Within HSE06, an O-on-Se substitution complexed with a P-on-Se substitution in 2H-WSe2 (2H polytype, at the measured lattice, charge -1, C3v symmetry, local vibrational mode: the 2nd highest of 5, 2-fold degenerate) is found to have a harmonic wavenumber of 488 cm-1.

Within r2SCAN, F on S's site next to interstitial H in 2H-MoS2 (P63/mmc) (2H polytype, at the measured lattice, charge -1, Cs symmetry, local vibrational mode: the highest of 4) is found to have a harmonic wavenumber of 1235 cm-1 and a harmonic wavenumber (D in place of the defect's H) of 879 cm-1.